Simulation summary

When FeMn [P-3m1, no. 164] is calculated with DFT-r2SCAN, the calculated band gap is 0.0 eV.
When BaCo2O4 [Pmmn, no. 59] is calculated with DFT-HSE06, the calculated band gap is 3.7 eV.
When CrH2NpO6 [P-1, no. 2] is calculated with DFT-HSE06, the calculated band gap is 1.9 eV.
We ran DFT-HSE06 on AlAsMgO5 [C2/c, no. 15] and found that its calculated band gap is 4.5 eV.
We ran DFT-HSE06 on KSrBiCl6 [P-31c] and found that its calculated band gap is 5.3 eV.
When B2Ba2CaO6 [R-3m, no. 166] is calculated with DFT-r2SCAN, the calculated band gap is 5.0 eV.
When BCl5Na2 [Cm, no. 8] is calculated with DFT-HSE06, the calculated band gap is 5.5 eV.
When Cl2K5NbO4 [Amm2, no. 38] is calculated with DFT-HSE06, the calculated band gap is 5.3 eV.
When Br6Cu2K2Na [C2/m, no. 12] is calculated with r2SCAN+rVV10, the calculated band gap is 0.0 eV.
We ran DFT-HSE06 on CoCrO6Sb [P42nm, no. 102] and found that its calculated band gap is 2.2 eV.
When K3AgCu2Cl8 [P-3m1] is calculated with DFT-HSE06, the calculated band gap is 0.0 eV.
We ran DFT-HSE06 on C8H18BBr2NO2 [P-1] and found that its calculated band gap is 5.8 eV.
When CSeTiZr [P-6m2, no. 187] is calculated with DFT-r2SCAN, the calculated band gap is 0.0 eV.
We ran DFT-HSE06 on NiSeO4 [Pmn21] and found that its calculated band gap is 4.7 eV.
When Bi2PtSr3 [Pnma, no. 62] is calculated with DFT-HSE06, the calculated band gap is 0.2 eV.
We ran DFT-r2SCAN on Ta5W2 [R-3m, no. 166] and found that its calculated band gap is 0.0 eV.
We ran DFT-HSE06 on CIr2La2Si2 [C2/m, no. 12] and found that its calculated band gap is 0.0 eV.
We ran DFT-HSE06 on Mg4B2S6O25 [P-3] and found that its calculated band gap is 8.2 eV.
We ran r2SCAN+rVV10 on KYHgSe3 [Cmcm] and found that its calculated band gap is 1.7 eV.
When C11H20AuClN4O [P-1] is calculated with DFT-HSE06, the calculated band gap is 4.0 eV.
When La2PdP2 [P63/mmc] is calculated with DFT-HSE06, the calculated band gap is 0.0 eV.
When HgO4PbRb2 [C2, no. 5] is calculated with DFT-HSE06, the calculated band gap is 2.4 eV.
We ran DFT-HSE06 on Cs2La2Se6Zr [C2/m, no. 12] and found that its calculated band gap is 2.5 eV.
We ran DFT-HSE06 on CrGd6S14Si2 [P1, no. 1] and found that its calculated band gap is 1.6 eV.